Calculated properties

Q: What does MEAM (force field) give for rhombohedral PdNi (R-3m, rhombohedral) (+1.5% biaxial strain in the (0001) plane, other dimensions held)?
A: The elastic strain energy is 7.562 meV atom⁻¹ and the mean in-plane stress σ_∥ (positive = tensile) is 5.852 GPa.

Task: estimate the PBEsol result for TiSiO4 (P2) (+3% shear strain between [100] and [001]).
Answer: elastic strain energy 0.866 meV atom⁻¹ and shear component of the stress tensor 0.594 GPa

Task: estimate the CHGNet 0.3.0+D3(BJ) (machine-learned potential) result for Ga2ScN3 (P63mc) (+2.4% uniaxial strain along [11-20], other dimensions held).
Answer: elastic strain energy 4.980 meV atom⁻¹ and uniaxial stress σ (positive in tension) 5.156 GPa

Task: estimate the PET-OMat-S (machine-learned potential) result for orthorhombic TaZn2 (Cmmm, orthorhombic) (-0.8% uniaxial strain along [001]).
Answer: elastic strain energy 0.485 meV atom⁻¹ and uniaxial stress σ (positive in tension) -1.180 GPa

Task: estimate the rigid-ion Morse (force field) result for reidite (ZrSiO4) (I4_1/a, tetragonal) (-1% biaxial strain in the (100) plane).
Answer: elastic strain energy 3.126 meV atom⁻¹ and mean in-plane stress σ_∥ (positive = tensile) -5.163 GPa

Q: What does MACE-MPA-0 (machine-learned potential) give for bütschliite K2CaC2O6 (-3% biaxial strain in the (0001) plane)?
A: The elastic strain energy is 11.35 meV atom⁻¹ and the mean in-plane stress σ_∥ (positive = tensile) is -4.188 GPa.

Q: What does PBEsol give for tetragonal Cd2SeTe (P-4m2, tetragonal) (+3% biaxial strain in the (001) plane)?
A: The elastic strain energy is 6.612 meV atom⁻¹ and the mean in-plane stress σ_∥ (positive = tensile) is 1.167 GPa.

Task: estimate the rSCAN result for magnesite (MgCO3) (R-3c, rhombohedral) (+3.6% uniaxial strain along [11-20]).
Answer: elastic strain energy 7.712 meV atom⁻¹ and uniaxial stress σ (positive in tension) 7.722 GPa

Q: What does r2SCAN give for orthorhombic CuInSSe (Pmm2, orthorhombic) (-2.25% uniaxial strain along [100])?
A: The elastic strain energy is 2.733 meV atom⁻¹ and the uniaxial stress σ (positive in tension) is -1.609 GPa.

Task: estimate the PET-OMat-S (machine-learned potential) result for orthorhombic Pd5Al3 (Pbam, orthorhombic) (-3% biaxial strain in the (010) plane).
Answer: elastic strain energy 20.99 meV atom⁻¹ and mean in-plane stress σ_∥ (positive = tensile) -7.962 GPa

Task: estimate the PET-OMat-S (machine-learned potential) result for hexagonal Ba2Cu2PSb (P-6m2, hexagonal) (+2% biaxial strain in the (0001) plane, other dimensions held).
Answer: elastic strain energy 8.038 meV atom⁻¹ and mean in-plane stress σ_∥ (positive = tensile) 2.264 GPa

Q: What does PBE give for monoclinic BaZrSb6 (C2/m, monoclinic) (+1.2% biaxial strain in the (001) plane)?
A: The elastic strain energy is 1.215 meV atom⁻¹ and the mean in-plane stress σ_∥ (positive = tensile) is 0.530 GPa.